1. am-InGaZnO4, O atom (bonded to 1 In and 3 Zn; 3.85 Å from the defect) at an O vacancy holding one H (charge -1; as H on metal; the missing O was bonded to 3 In and 1 Ga; nearest metals Ga at 1.5 Å, Zn at 1.9 Å, Ga at 2.2 Å, Zn at 3.2 Å and Ga at 3.3 Å): LAK on r2SCAN geometries (remark: such values missed their lab check; a learned potential made the glass; metals trap two of the electrons, and in HSE06 such forms are almost never as stable as charge +1) ¹⁷O quadrupole coupling C_Q (eQV_zz/h) 1.33 MHz